DFT-r2SCAN run on Σ13 [001](510) symmetric tilt boundary in CsCl-type RhAl (remark: not checked against measurements) finished: work of separation = 3.78 J/m²
DFT-r2SCAN run on the fcc Cu(111) / 12 N atoms per nm² / fcc Cu(111) junction, listed from the bottom up, close-packed rows parallel, the two leads twinned (remark: this method missed its lab check; an idealized interface; the parted faces rebuild; a lower structure may exist) finished: work of separation (at the weakest cut) = 1.80 J/m²
DFT-PBEsol run on (325̄2) twin boundary in hcp zirconium (remark: not checked against measurements; a lower structure may exist; the work of separation may be too high; may not be converged; may depend on the cell's size) finished: work of separation = 3.28 J/m²
DFT-PBEsol run on (1̄21) twin plane in monoclinic HfO₂ (remark: not checked against measurements) finished: work of separation = 1.76 J/m²
DFT-HSE06 run on the (212) twin boundary in rutile SnO2 (remark: not checked against measurements) finished: work of separation = 2.30 J/m²
DFT-PBEsol run on the Σ65 (810)[001] symmetric tilt grain boundary in diamond-cubic Si (remark: not checked against measurements) finished: work of separation = 2.47 J/m²
DFT-r2SCAN run on C54-TiSi₂(001)/F (11.9 nm⁻²)/C54-TiSi₂(001) junction, listed from the bottom up, close-packed rows parallel, with a the shortest axis and c the longest (remark: this method missed its lab check; an idealized interface; the parted faces rebuild; a lower structure may exist) finished: work of separation (at the weakest cut) = 0.56 J/m²
RPBE run on the (113)[1-10] symmetric tilt grain boundary in C11b MoSi2 (remark: not checked against measurements) finished: work of separation = 2.72 J/m²
DFT-HSE06 run on (120) twin plane in monoclinic ZrO₂ (remark: not checked against measurements) finished: work of separation = 1.86 J/m²
RPBE run on the bcc Mo(110) / 7.2 C atoms per nm² / hcp Ru(0001) junction, listed from the bottom up, matched at 14:15 surface cells, strained by up to 1.4%, each crystal's close-packed rows turned from the last one's by 11° (remark: the same calculation in r2SCAN missed its lab check; an idealized interface; the parted faces rebuild; a lower structure may exist) finished: work of separation (at the weakest cut) = 3.82 J/m²
RPBE run on the Σ75 (7-51)[11-2] symmetric tilt grain boundary in rock-salt TaC (remark: not checked against measurements; a lower structure may exist; may depend on the cell's size) finished: work of separation = 2.74 J/m²
RPBE run on the Σ3 (552)/(112)[1-10] asymmetric tilt grain boundary in CsCl-type IrAl (remark: not checked against measurements) finished: work of separation = 2.81 J/m²
DFT-r2SCAN run on the Σ5 (310)[001] symmetric tilt grain boundary in L12 Al3Sc (remark: not checked against measurements) finished: work of separation = 2.34 J/m²
DFT-r2SCAN run on the Σ81 (778)[1-10] symmetric tilt grain boundary in bcc Ta (remark: not checked against measurements; a lower structure may exist; may depend on the cell's size) finished: work of separation = 4.59 J/m²
DFT-r2SCAN run on the bcc W(110) / 3.5 S atoms per nm² / bcc W(110) junction, listed from the bottom up, close-packed rows parallel (remark: this method missed its lab check; an idealized interface) finished: work of separation (at the weakest cut) = 4.59 J/m²
DFT-r2SCAN run on Sigma-3 (551̄)/(117)[11̄0] asymmetric tilt grain boundary in face-centered cubic Ag (remark: not checked against measurements; a lower structure may exist) finished: work of separation = 1.81 J/m²
DFT-PBEsol run on CsCl-structured NiAl(110) on both sides of 6.9 S atoms per square nanometre, listed from the bottom up, close-packed rows parallel (remark: the same calculation in r2SCAN missed its lab check; an idealized interface) finished: work of separation (at the weakest cut) = 1.38 J/m²
DFT-PBEsol run on Al-terminated θ-CuAl₂(110)/Al₂-terminated θ-CuAl₂(110) interface with 3.3 × 10¹⁴ O atoms/cm², listed from the bottom up, close-packed rows parallel (remark: the same calculation in r2SCAN missed its lab check; an idealized interface) finished: work of separation (at the weakest cut) = 2.42 J/m²
DFT-PBEsol run on Σ9 (221)[1-10] symmetric tilt grain boundary in diamond-cubic C (remark: not checked against measurements) finished: work of separation = 8.65 J/m²
DFT-r2SCAN run on the fcc Ir(001) / 3.4 O atoms per nm² / fcc Ir(001) junction, listed from the bottom up, close-packed rows parallel (remark: this method missed its lab check; an idealized interface; the parted faces rebuild) finished: work of separation (at the weakest cut) = 4.77 J/m²
RPBE run on body-centred cubic Mo(110) / H / body-centred cubic Mo(110) stack with H at 7.1 × 10¹⁴ cm⁻², listed from the bottom up, close-packed rows parallel (remark: the same calculation in r2SCAN missed its lab check; an idealized interface) finished: work of separation (at the weakest cut) = 3.84 J/m²
RPBE run on the Σ61 (954)[-111] symmetric tilt grain boundary in fcc Rh (remark: not checked against measurements) finished: work of separation = 3.07 J/m²
DFT-r2SCAN run on BCC Mo(110)/FCC Cu(111) contact with 7.8 × 10¹⁴ atoms/cm² of interfacial carbon, listed from the bottom up, matched at 11:14 surface cells, strained by up to 1.7%, each crystal's close-packed rows turned from the last one's by 4° (remark: this method missed its lab check; an idealized interface; a lower structure may exist) finished: work of separation (at the weakest cut) = 2.85 J/m²
RPBE run on symmetric tilt grain boundary on the (101) plane about the [010] axis in WSi₂ (C11b structure) (remark: not checked against measurements; the cut leaves faces that lie above the crystal's plain ones) finished: work of separation = 4.02 J/m²
DFT-HSE06 run on Σ9 (221)[1-10] symmetric tilt grain boundary in rock-salt MgO (remark: not checked against measurements) finished: work of separation = 2.49 J/m²
DFT-PBEsol run on Σ7 (321)[-111] symmetric tilt grain boundary in fcc Au (remark: not checked against measurements) finished: work of separation = 1.93 J/m²
RPBE run on the (30-34) twin boundary in WC-type TaN (remark: not checked against measurements; a lower structure may exist; the cut leaves faces that lie above the crystal's plain ones) finished: work of separation = 3.73 J/m²
RPBE run on (312) twin/matrix interface in β-Sn (remark: not checked against measurements; may depend on the cell's size) finished: work of separation = 0.51 J/m²
RPBE run on the (10-12)[1-210] symmetric tilt grain boundary in hcp Ti (remark: not checked against measurements) finished: work of separation = 3.34 J/m²
RPBE run on hcp Ru(0001)–N–Ru(0001) junction with 7 N atoms per nm², listed from the bottom up, close-packed rows parallel (remark: the same calculation in r2SCAN missed its lab check; an idealized interface) finished: work of separation (at the weakest cut) = 2.30 J/m²
DFT-PBEsol run on Σ65 (740)[001] symmetric tilt grain boundary in fcc Al (remark: not checked against measurements) finished: work of separation = 1.82 J/m²
DFT-r2SCAN run on CsCl-structured RuAl(110) on both sides of 3.2 O atoms per square nanometre, listed from the bottom up, close-packed rows parallel (remark: this method missed its lab check; an idealized interface; it has moments that may be an artifact) finished: work of separation (at the weakest cut) = 3.74 J/m²